Computed values

We ran DFT (PBEsol) on ordered Rb₀.₅Li₀.₅Br (space group #129) and found that its total (electronic + ionic) dielectric constant is 8.
We ran DFT (PBEsol) on Cu₂ScInS₃Te (space group #1) (remark: doubtful) and found that its total (electronic + ionic) dielectric constant is 15.
When In₂Ga₂Al₃N₇ (indium gallium aluminum nitride) (space group #160) is calculated with DFT (PBEsol) (remark: doubtful), the total (electronic + ionic) dielectric constant is 11.
We ran r2SCAN+D4 on CaLuNO (space group Pmma) and found that its total (electronic + ionic) dielectric constant is 15.
We ran DFT (PBEsol) on Rb₂Na₂SeTe (space group #99) (on the lattice of Cs2Na2SeTe) and found that its total (electronic + ionic) dielectric constant is 11.
When CdZnTe2 (space group Pmc21) (+3% shear strain between [100] and [001]) is calculated with DFT (r2SCAN), the total (electronic + ionic) dielectric constant is 10.
When Na₂SiSeO₆ (space group #146) (+1.5% biaxial strain in the (11-20) plane) is calculated with DFT (r2SCAN), the total (electronic + ionic) dielectric constant is 8.
When Sr₂ScNbO₆ (strontium scandium niobium oxide) (space group #225) (on the lattice of Sr2AlNbO6) is calculated with DFT (PBEsol) (remark: doubtful: two programs disagree under PBEsol), the total (electronic + ionic) dielectric constant is 93.